{"compound": "monoclinic HfO2", "space_group": "P21/c", "system": "Sr replacing Hf adjacent to a H interstitial, total magnetic moment 0 μB for q = +1 and 1 μB for q = 0", "method": "DD-r2SCAN", "remark": "one charge is never the lowest (negative U); such values missed their lab check", "vertical transition energy for radiative electron capture, initial charge state +1 [eV]": 0.90}